Calculated properties

compound, space group, functional, remark, result
YMnSiO5, C2/c, r²SCAN, -, largest atomic moment 3.13 μB; magnetisation 0.00 T; lead of parallel spins over the best other order -9.3 meV per magnetic atom
RuCoCrSi, No. 216, r²SCAN, -, net moment 0.75 μB per atom
BiFe2SbO6, Cmc21, r²SCAN+U, -, bulk modulus 56 GPa
Sn5C, No. 6, r²SCAN, -, energy of formation 0.07 eV per atom
Be4Mg3P4S, No. 166, r²SCAN+rVV10, -, shear modulus 64 GPa; Young's modulus 156 GPa
RhBa3Se5, No. 193, r²SCAN, -, volume 28.3 Å³ per atom
TiYLaO5, No. 11, r²SCAN, -, volume 14.4 Å³ per atom
BiAg5SeS3, No. 4, r²SCAN+rVV10, -, volume 21.1 Å³ per atom
Bi2AlNaCs2, No. 72, r²SCAN, -, density 5.12 g/cm³; energy above competing phases -61 meV/atom; cohesive energy 2.30 eV/atom
MnSi2Bi, P4/mmm, r²SCAN+rVV10, the magnetic order is undecided, net moment 0.03 μB per atom
Fe2GeAs3, No. 4, r²SCAN, -, density 7.29 g/cm³; energy above competing phases 74 meV/atom; cohesive energy 3.67 eV/atom; states at Fermi level 0.13 per eV per atom
Ti7K7SbTe13, No. 146, r²SCAN, -, density 4.68 g/cm³; energy above competing phases 43 meV/atom; cohesive energy 3.52 eV/atom; states at Fermi level 0.21 per eV per atom
VIn2AsSe6, No. 11, r²SCAN+rVV10, the magnetic order is undecided, largest atomic moment 1.85 μB; magnetisation 0.09 T; size of the spin polarisation at Fermi level 57 %; lead of parallel spins over the best other order 0.0 meV per magnetic atom
Ga2Fe2Te5, No. 3, r²SCAN+rVV10, -, net moment 0.00 μB per atom
OsNaCs2O6, No. 42, r²SCAN, -, volume 17.0 Å³ per atom
NiTeO4, No. 109, r²SCAN+U, -, bulk modulus 175 GPa
VSiB2O6, No. 148, r²SCAN+U, -, volume 8.4 Å³ per atom
Fe3MoY2, No. 194, GGA-PBEsol, -, energy of formation 0.01 eV per atom
Bi2SnAgRb, No. 139, r²SCAN, -, volume 33.7 Å³ per atom
BiInLi2, No. 225, r²SCAN+rVV10, -, volume 21.7 Å³ per atom
CoMgSb6, No. 12, r²SCAN+rVV10, -, volume 26.6 Å³ per atom
MoMn2O6, No. 60, r²SCAN, -, energy of formation -2.05 eV per atom
Bi2Sn5Ag3, No. 164, r²SCAN+rVV10, -, energy of formation 0.03 eV per atom
VMnLiF7, No. 9, r²SCAN+U, not an altermagnet, spin polarisation of a current along its best direction 0.00 %; largest altermagnetic splitting 0.00 eV; mean altermagnetic splitting 0.000 eV